Calculated properties

[r2SCAN+D3(BJ)] ZrSn2Te2Se4 (#8): density = 5.794 g/cm³, mean distance to the nearest neighbour = 2.741 Å, lattice constant a = 14.73 Å, lattice constant b = 3.832 Å, lattice constant c = 9.494 Å, β of the conventional cell = 105.7 °
[PBEsol] mercury phosphide (HgP2) (#96), (001) slab, film 14.7 angstroms in thickness: electron affinity = 3.6 eV
[rev-vdW-DF2] Mo3S3Se2Te (#156): calculated gap between filled and empty levels = 0.000 eV
[r2SCAN] intermetallic Cr4Fe (#12) (remark: doubtful): shear modulus (Hill average) = 118.6 GPa, Young's modulus (Hill average) = 306.2 GPa, Poisson's ratio (Hill average) = 0.291, longitudinal speed of sound in a polycrystal = 7.224 km/s, transverse speed of sound in a polycrystal = 3.923 km/s, elastic Debye temperature = 579.5 K
[HSE06] InGa5AsSb5 (#156), Se substituting for Sb (Se_{Sb}) (site 1 of 5), 1 out of 20 (remark: doubtful: it includes the strain energy of another functional's geometry): substitution energy = 0.0 eV
[HSE06] Ag4Cu (P4/nmm), (110) surface, 8.1 Å film (remark: doubtful): density of states within about 0.2 eV of the Fermi level = 0.198 states/eV per atom
[r2SCAN] Ti3CN2 (#63), (001) slab, film 8.5 angstroms in thickness: surface energy = 1.5 J/m2
[r2SCAN+D3(BJ)-ATM+SOC] LaAgCuGe2 (I-4m2): density of states within about 0.2 eV of the Fermi level = 0.258 states/eV per atom
[r2SCAN] La2IrPd3Ga4 (P-4m2), neutral Pd-on-La antisite, 30-atom cell, from the pure elements: formation energy = 3.0 eV
[vdW-DF-cx] BaPtZnIn (R3m): density of states within about 0.2 eV of the Fermi level = 0.501 states/eV per atom, mean Fermi velocity = 4.709 10⁵ m/s
[LDA] NpAsTe (#129), (100) slab, film 10.1 angstroms in thickness (remark: doubtful: it includes the strain energy of another functional's geometry): surface energy = 1.2 J/m2
[r2SCAN+rVV10] V2TiMoO8 (Cmm2), (100) surface, 9.7 Å film: magnetic moment = 0.3 μB/atom
[HSE06] tantalum niobium nitride (TaNb7N5) (#38), neutral N monovacancy (V_{N}) (next to 6 Nb), 26-atom supercell: density of states within about 0.4 eV of the Fermi level = 0.466 states/eV per atom
[PBEsol] iridium platinum germanide (Ir3PtGe4) (#6), neutral Pt monovacancy (V_{Pt}), 32-atom supercell, referenced to the pure elements: formation energy = 1.5 eV
[r2SCAN] Ir2Cu3Al3 (P3m1), (11-20) surface, 4.2 Å film: surface energy = 1.7 J/m2
[HSE06] intermetallic BaNi3 (#166), (11-20) slab, film 12.2 angstroms in thickness (remark: doubtful: it includes the strain energy of another functional's geometry): surface energy = 1.1 J/m2
[HSE06] Sc3CuZn3Si2 (P31m), Ga substituting for Si, 1 in 6: substitution energy = 0.3 eV
[HSE06] CaWO4 (I41/a), (101) surface, 14.2 Å film: calculated smallest direct gap = 5.919 eV
[LDA] In3Se4 (R-3m), Pd substituting for In (3-fold site), 1 in 12: density of states within about 0.4 eV of the Fermi level = 0.216 states/eV per atom
[HSE12s] HfZrVSe6 (R3): calculated band gap = 0.0 eV
[LDA] barium sulphate (BaSO4) (#62), (100) slab, film 8.8 angstroms in thickness: calculated band gap = 4.8 eV
[r2SCAN] Hf3Ti2NbCoSb2 (#38): bulk modulus = 139 GPa
[HISS] ordered AlP0.2Sb0.8 (#160), (11-20) slab, film 8.5 angstroms in thickness (remark: doubtful: it includes the strain energy of another functional's geometry): surface energy = 0.7 J/m2
[r2SCAN+rVV10] TeAsCl (P63mc): electron effective mass = 0.21 m_e
[r2SCAN] La4InGa3 (R-3m): volume = 28 Å³/atom
[PBEsol] intermetallic TiMn3 (#156): density of states within about 0.4 eV of the Fermi level = 1.289 states/eV per atom, spin polarisation near the Fermi level = -0.86 %, largest spin moment on one atom = 2.755 μB
[sX-LDA] MoSTe (#59): calculated band gap = 1.0 eV
[mTASK] magnesium cadmium selenide (MgCd2Se3) (#12), (110) slab, film 11.2 angstroms in thickness: ionization potential = 4.9 eV
[TASK] cadmium zinc telluride (Cd5ZnTe6) (#6): calculated widest gap near the Fermi level = 1.936 eV, calculated gap between filled and empty levels = 1.936 eV
[PBEsol] intermetallic PdAuCu2Sn2 (#74) (remark: doubtful): density of states within about 0.4 eV of the Fermi level = 0.348 states/eV per atom
[r2SCAN] LaYNi4Sn2 (P-6m2): density of states within about 0.2 eV of the Fermi level = 0.675 states/eV per atom
[HSE06] digallium pentatelluride (Ga2Te5) (#87): bulk modulus = 16 GPa